r²SCAN predicts that AmMo2Si2C (P4/mmm) has an Am magnetic moment of 5.99 μ_B, a Mo magnetic moment of -0.10 μ_B and a Si magnetic moment of -0.03 μ_B.